Q: What does RPBE give for Nb at the Σ19 (116)[1-10] symmetric tilt grain boundary in bcc Mo (one solute atom per 0.61 nm²) (remark: the same calculation in r2SCAN missed its lab check)?
A: The lowest segregation energy, referenced to a substitutional site in bulk Mo (negative values favour segregation) is -0.35 eV.